[DFT (r2SCAN)] ScGaAl2S6 (space group C2/c): electron occupation of the 3d subshell per scandium atom = 1.5, electron occupation of the 4s subshell per gallium atom = 0.9, band center ε_4s − E_VBM of occupied Ga states = -7.41 eV, electron occupation of the 4p subshell per gallium atom = 1.7, electron occupation of the 3p subshell per aluminum atom = 1.6, electron occupation of the 3p subshell per sulfur atom = 4.7
[r²SCAN+rVV10] Ta₂IrS₆ (space group C2/m, #12): interband ε2 at 3 eV = 6.9, interband ε2 at 5 eV = 9.1